| Compound | Case | Method | Remark | Passivation reaction energy (negative if exothermic) exchanging atoms with Cl2 molecules and O2 molecules (Fermi level at mid-gap of monolayer WS2) [eV] |
|---|---|---|---|---|
| an O dangling bond (backed by one Hf) with Cl in place of the O near the interface of amorphous HfO2 on monolayer WS2 | 2.0 Å into the amorphous HfO2 from interface 1 | HISS | one site in one model; not checked against measurements | -0.81 |